First-principles data

HSE06 hybrid DFT predicts that Mg2CdZnSe4 (Cm) has a calculated band gap of 2.58 eV. HSE06 hybrid DFT predicts that ZrSc3As2 (P-4m2) has a calculated band gap of 0.00 eV.